Calculated properties

We ran r²SCAN+rVV10 on triclinic (C12H14N2)Br2 in P-1 and found that its occupation n_2p per C atom is 2.7, its occupied C 2p band center relative to the valence band maximum is -5.48 eV, its occupation n_1s per H atom is 0.7, its occupied H 1s band center relative to the valence band maximum is -6.10 eV, its occupation n_2p per N atom is 2.5 and its occupied N 2p band center relative to the valence band maximum is -6.10 eV.
We ran r²SCAN+rVV10 on Ge3SCl4 in Cc and found that its occupation n_4s per Ge atom is 1.9, its occupied Ge 4s band center relative to the valence band maximum is -5.73 eV, its occupation n_4p per Ge atom is 1.7, its occupation n_3p per S atom is 4.5, its occupied S 3p band center relative to the valence band maximum is -2.23 eV and its occupation n_3p per Cl atom is 5.3.
When LaScPd2Ge2 in P-3m1 is calculated with r2SCAN, the occupation n_4d per Pd atom is 9.2, the DOS-weighted average of E − E_F over occupied Pd 4d states is -3.50 eV, the occupation n_4s per Ge atom is 1.4, the DOS-weighted average of E − E_F over occupied Ge 4s states is -8.71 eV, the occupation n_4p per Ge atom is 3.1 and the DOS-weighted average of E − E_F over occupied Ge 4p states is -2.58 eV.
We ran r²SCAN+U on monoclinic Tl2CrPu3O12 in C2/m and found that its occupation n_6s per Tl atom is 1.9, its occupied Tl 6s band center relative to the valence band maximum is -3.11 eV, its occupation n_6p per Tl atom is 0.3, its occupied Tl 6p band center relative to the valence band maximum is -3.45 eV, its occupation n_3d per Cr atom is 4.0 and its occupied Cr 3d band center relative to the valence band maximum is -2.42 eV.
We ran r²SCAN+rVV10 on monoclinic SbAs3Te6 in P2_1/m and found that its occupation n_4p per As atom is 3.0, its occupied As 4p band center relative to the valence band maximum is -3.97 eV, its occupation n_5s per Te atom is 1.9, its occupied Te 5s band center relative to the valence band maximum is -11.02 eV, its occupation n_5p per Te atom is 4.1 and its occupied Te 5p band center relative to the valence band maximum is -2.62 eV.
We ran r2SCAN on Ni3Sn2 in Pnma and found that its occupation n_3d per Ni atom is 8.9, its DOS-weighted average of E − E_F over occupied Ni 3d states is -1.95 eV, its occupation n_5s per Sn atom is 1.5, its DOS-weighted average of E − E_F over occupied Sn 5s states is -8.08 eV, its occupation n_5p per Sn atom is 2.9 and its DOS-weighted average of E − E_F over occupied Sn 5p states is -3.91 eV.
We ran r2SCAN on trigonal NiRh2In3 in P-3m1 and found that its occupation n_3d per Ni atom is 9.0, its DOS-weighted average of E − E_F over occupied Ni 3d states is -1.68 eV, its occupation n_4d per Rh atom is 8.5, its DOS-weighted average of E − E_F over occupied Rh 4d states is -2.50 eV, its occupation n_5s per In atom is 1.0 and its DOS-weighted average of E − E_F over occupied In 5s states is -6.91 eV.
We ran r²SCAN+U on monoclinic CaFeAs2O7 in P2_1/c and found that its occupation n_3d per Fe atom is 6.2, its occupied Fe 3d band center relative to the valence band maximum is -3.18 eV, its occupation n_4s per As atom is 0.5, its occupied As 4s band center relative to the valence band maximum is -10.40 eV, its occupation n_4p per As atom is 1.2 and its occupied As 4p band center relative to the valence band maximum is -6.49 eV.
We ran r²SCAN+rVV10 on C2H8NO2P in P21/c and found that its occupation n_2p per O atom is 5.0, its occupied O 2p band center relative to the valence band maximum is -2.03 eV, its occupation n_2p per N atom is 4.0 and its occupied N 2p band center relative to the valence band maximum is -6.69 eV.
We ran r2SCAN on LuOsB4 in Pbam and found that its occupation n_2p per B atom is 2.5 and its DOS-weighted average of E − E_F over occupied B 2p states is -5.47 eV.
When orthorhombic BaAg2SiSe2S2 in Fmm2 is calculated with r²SCAN+rVV10, the occupation n_4d per Ag atom is 9.9, the occupied Ag 4d band center relative to the valence band maximum is -4.01 eV, the occupation n_5p per Ba atom is 6.0, the occupied Ba 5p band center relative to the valence band maximum is -13.40 eV, the occupation n_3p per Si atom is 2.2 and the occupation n_4p per Se atom is 4.9.
We ran r2SCAN on orthorhombic ErCoGe in Pnma and found that its occupation n_4p per Ge atom is 3.2 and its DOS-weighted average of E − E_F over occupied Ge 4p states is -3.07 eV.
When tetragonal BaPtSnSi2 in I4mm is calculated with r2SCAN, the occupation n_5p per Sn atom is 2.9, the DOS-weighted average of E − E_F over occupied Sn 5p states is -3.26 eV, the occupation n_3p per Si atom is 2.9 and the DOS-weighted average of E − E_F over occupied Si 3p states is -3.41 eV.
We ran r2SCAN on hexagonal TmZn5 in P6_3/mmc and found that its occupation n_5d per Tm atom is 3.0, its DOS-weighted average of E − E_F over occupied Tm 5d states is -2.25 eV, its occupation n_3d per Zn atom is 10 and its DOS-weighted average of E − E_F over occupied Zn 3d states is -7.72 eV.
We ran r²SCAN+rVV10 on monoclinic K2CeAcTe4 in P2/m and found that its occupation n_3p per K atom is 6.0, its occupied K 3p band center relative to the valence band maximum is -14.06 eV, its occupation n_5d per Ce atom is 1.7, its occupation n_4f per Ce atom is 1.2, its occupied Ce 4f band center relative to the valence band maximum is -0.14 eV and its occupation n_6d per Ac atom is 1.9.
We ran r2SCAN on hexagonal Zr3NiRh2Ga3 in P-62m and found that its occupation n_4d per Zr atom is 2.9, its DOS-weighted average of E − E_F over occupied Zr 4d states is -2.52 eV, its occupation n_3d per Ni atom is 8.8, its DOS-weighted average of E − E_F over occupied Ni 3d states is -2.08 eV, its occupation n_4d per Rh atom is 8.3 and its DOS-weighted average of E − E_F over occupied Rh 4d states is -3.07 eV.
We ran r2SCAN on orthorhombic Sr2Rh2Al in Immm and found that its occupation n_4d per Rh atom is 8.8, its DOS-weighted average of E − E_F over occupied Rh 4d states is -1.96 eV, its occupation n_3p per Al atom is 2.2 and its DOS-weighted average of E − E_F over occupied Al 3p states is -2.72 eV.
When tetragonal La2Pt4AgAs3 in P-4m2 is calculated with r2SCAN, the occupation n_5d per La atom is 2.1, the DOS-weighted average of E − E_F over occupied La 5d states is -2.96 eV, the occupation n_4f per La atom is 0.2, the DOS-weighted average of E − E_F over occupied La 4f states is -2.13 eV, the occupation n_5d per Pt atom is 8.9 and the DOS-weighted average of E − E_F over occupied Pt 5d states is -3.56 eV.
When monoclinic ordered AgTe0.5Se0.5S in Cc is calculated with r2SCAN, the occupation n_4d per Ag atom is 9.8, the occupied Ag 4d band center relative to the valence band maximum is -3.24 eV, the occupation n_5s per Te atom is 1.8, the occupied Te 5s band center relative to the valence band maximum is -12.19 eV, the occupation n_5p per Te atom is 3.2 and the occupation n_4p per Se atom is 4.7.
When tetragonal Ca2Pd3CuGe4 in P-4m2 is calculated with r2SCAN, the occupation n_4d per Pd atom is 9.3, the DOS-weighted average of E − E_F over occupied Pd 4d states is -3.75 eV, the occupation n_3d per Cu atom is 9.7, the DOS-weighted average of E − E_F over occupied Cu 3d states is -3.28 eV, the occupation n_4s per Ge atom is 1.5 and the DOS-weighted average of E − E_F over occupied Ge 4s states is -8.76 eV.
When ScZrAgIn in F-43m is calculated with r2SCAN, the occupation n_3d per Sc atom is 1.8, the DOS-weighted average of E − E_F over occupied Sc 3d states is -1.64 eV, the occupation n_4d per Zr atom is 3.1, the DOS-weighted average of E − E_F over occupied Zr 4d states is -1.81 eV, the occupation n_4d per Ag atom is 9.7 and the DOS-weighted average of E − E_F over occupied Ag 4d states is -5.26 eV.
When orthorhombic Ba2PdPtIn4 in Amm2 is calculated with r2SCAN, the occupation n_5s per In atom is 1.3, the DOS-weighted average of E − E_F over occupied In 5s states is -5.50 eV, the occupation n_5p per In atom is 2.3 and the DOS-weighted average of E − E_F over occupied In 5p states is -2.59 eV.
When tetragonal Y2TiPd3Ga4 in P-4m2 is calculated with r2SCAN, the occupation n_4d per Y atom is 1.9, the DOS-weighted average of E − E_F over occupied Y 4d states is -2.21 eV, the occupation n_3d per Ti atom is 2.8, the DOS-weighted average of E − E_F over occupied Ti 3d states is -1.30 eV, the occupation n_4d per Pd atom is 9.2 and the DOS-weighted average of E − E_F over occupied Pd 4d states is -3.61 eV.
We ran r2SCAN on orthorhombic Ti3Zn2Ga in Cmmm and found that its occupation n_4p per Ga atom is 3.0 and its DOS-weighted average of E − E_F over occupied Ga 4p states is -2.93 eV.
When T2-W5SiB2 is calculated with r2SCAN, the occupation n_5d per W atom is 5.0, the DOS-weighted average of E − E_F over occupied W 5d states is -3.86 eV, the occupation n_3p per Si atom is 2.9, the DOS-weighted average of E − E_F over occupied Si 3p states is -5.22 eV, the occupation n_2p per B atom is 2.6 and the DOS-weighted average of E − E_F over occupied B 2p states is -5.14 eV.
When RhPdBi in P4/nmm is calculated with r2SCAN, the occupation n_6p per Bi atom is 3.1 and the DOS-weighted average of E − E_F over occupied Bi 6p states is -3.80 eV.
We ran r²SCAN+rVV10 on triclinic C8H10ClN3O in P-1 and found that its occupation n_2p per C atom is 2.8, its occupied C 2p band center relative to the valence band maximum is -4.93 eV, its occupation n_1s per H atom is 0.6, its occupied H 1s band center relative to the valence band maximum is -6.37 eV, its occupation n_2p per O atom is 5.0 and its occupied O 2p band center relative to the valence band maximum is -3.43 eV.
When BiBO3 in P2/c is calculated with r2SCAN, the occupation n_6s per Bi atom is 1.8, the occupied Bi 6s band center relative to the valence band maximum is -8.92 eV, the occupation n_6p per Bi atom is 1.3, the occupied Bi 6p band center relative to the valence band maximum is -4.92 eV, the occupation n_2p per B atom is 1.0 and the occupied B 2p band center relative to the valence band maximum is -5.35 eV.
We ran r2SCAN on tetragonal Ti2Ni2Sb in P4/mbm and found that its occupation n_5p per Sb atom is 3.7 and its DOS-weighted average of E − E_F over occupied Sb 5p states is -4.57 eV.
We ran r2SCAN on orthorhombic NbRu6Ga5 in Cmmm and found that its occupation n_4d per Nb atom is 3.9, its DOS-weighted average of E − E_F over occupied Nb 4d states is -3.23 eV, its occupation n_4d per Ru atom is 7.4, its DOS-weighted average of E − E_F over occupied Ru 4d states is -2.20 eV, its occupation n_4s per Ga atom is 1.0 and its DOS-weighted average of E − E_F over occupied Ga 4s states is -7.43 eV.
We ran r²SCAN+rVV10 on monoclinic AgPSe3F6 in C2/m and found that its occupation n_2p per F atom is 5.6 and its occupied F 2p band center relative to the valence band maximum is -5.27 eV.
When monoclinic Ti3CO in C2/c is calculated with r2SCAN, the occupation n_3d per Ti atom is 2.8, the DOS-weighted average of E − E_F over occupied Ti 3d states is -2.50 eV, the occupation n_2p per C atom is 3.4, the DOS-weighted average of E − E_F over occupied C 2p states is -4.02 eV, the occupation n_2p per O atom is 5.0 and the DOS-weighted average of E − E_F over occupied O 2p states is -7.34 eV.